First-principles data

P incorporated on the Zn sublattice (P_Zn) in zincblende zinc(II) selenide (q = +1) was studied in GGA-PBEsol (remark: from a small supercell, whose images affect the defect strongly), where its phosphorus–selenium distance for the 4 closest selenium neighbors equals 2.52 Å and its longitudinal force constant Φ_L(P–Se) for the 4 Se atoms nearest to P equals 2.5 eV/Å².